Computed values

r2SCAN+rVV10 predicts that the reaction Si2H6(g) + H* → SiH3* + SiH4(g) (exchange with a surface group; the molecule's Si atom gives one of its own H atoms to the leaving group, and takes the surface's) at a surface Ge atom next to Si on hydrogen-terminated Si(001)-2×1 surface (2.36 nm² simulation cell) has a bond distance of the new Si-Ge bond in the product state of 2.37 angstrom and a bond distance of the new Si-H bond in the product state of 1.49 angstrom.